DFT results

r²SCAN+rVV10 gives monoclinic P21/c Hf0.5Zr0.5O2 with 12.5% cation-site B doping and 3.12% of O sites vacant for charge compensation (zero pressure, one Hf14Zr14B4O62 SQS) an average transverse effective charge Z*_T of B of 2.58 e, an average transverse effective charge Z*_T of Hf of 5.09 e, an average transverse effective charge Z*_T of Zr of 5.15 e and an average transverse effective charge Z*_T of O of -2.48 e.
r²SCAN+rVV10 gives monoclinic P21/c HfO2 with 6.25% cation-site B doping and 1.56% of O sites vacant for charge compensation (zero pressure, one Hf30B2O63 SQS) an average transverse effective charge Z*_T of B of 2.51 e, an average transverse effective charge Z*_T of Hf of 5.08 e and an average transverse effective charge Z*_T of O of -2.50 e.